clean gold (111) surface, ordered monolayer of the sulfonic acid C4H10O3S (R-SO3H → RSO3* + ½ H2, R = butyl), 4.58 molecules per square nanometre, with 1 in the computational cell by optB88-vdW on rev-vdW-DF2 geometries (remark: not checked against measurements; without the herringbone reconstruction) → reaction energy per molecule relative to the uncoated surface and gas-phase molecules (negative = favorable) -0.63 eV